crystal; space group; system; theory; remark; ΔE_sub [eV]
A15 niobium-germanium; Pm-3n; germanium-site scandium (Sc_Ge), 1 in 8; r2SCAN; -; 1.5
AlO6Y3; Cmc2_1; aluminum-site cadmium (Cd_Al), 1 in 4; HSE06; -; 7.7
hexagonal ditantalum nitride; P-31m; nitrogen-site phosphorus (P_N) (site 2 of 2), 1 in 9; PET-OMAD-S (machine-learned potential); -; 3.1
Mg3Cd3S2Se4; P3m1; As substituting for S (next to 4 Mg), 1 in 8; WC; doubtful: it includes the strain energy of another functional's geometry; 3.3
C2HfSb2Sc3; P3m1; scandium-site lutetium (Lu_Sc) (site 2 of 3), 1 in 12; r2SCAN+SOC; doubtful: it includes the strain energy of another functional's geometry; 0.2
Na2LiTlCl6; R3; Ag substituting for Na (site 1 of 2), 1 in 6; SevenNet-0 (machine-learned potential); -; 2.6
Pt (platinum); I4/mmm; substitutional yttrium dopant (Y_Pt), 1 in 36; PET-OMAD-S (machine-learned potential); -; -3.6
Ni2AgTe3; P-3m1; I substituting for Te, 1 in 18; PET-OMat-S (machine-learned potential); -; 0.2
As4Cu3La2Pd; P-4m2; lanthanum-site yttrium (Y_La), 1 in 8; r2SCAN+SOC; doubtful: it includes the strain energy of another functional's geometry; 0.8
Ga4PSb3; R3m; gallium-site indium (In_Ga) (site 1 of 4), 1 in 16; LDA; doubtful: it includes the strain energy of another functional's geometry; 0.5
Ti3V8Zr; P3m1; titanium-site tantalum (Ta_Ti) (next to 1 Ti, 12 V and 3 Zr), 1 in 9; PET-OMat-S (machine-learned potential); -; -0.5
LaRh2Zn5; Immm; zinc-site silver (Ag_Zn) (9-fold site), 1 in 20; HSE06; -; 0.6
stannite Cu2CdGeSe4; I-42m; B substituting for Ge, 1 in 8; SevenNet-0 (machine-learned potential); -; 0.8
C5Si4W; R3m; tungsten-site niobium (Nb_W), 1 in 4; vdW-DF-cx; doubtful: it includes the strain energy of another functional's geometry; -0.8
CdO7Zn6; Imm2; zinc-site copper (Cu_Zn) (site 3 of 3), 1 in 12; r2SCAN+D4; -; 2.5
AlCo6Mo; P-6m2; cobalt-site nickel (Ni_Co) (site 2 of 2), 1 in 18; PBEsol; -; -0.2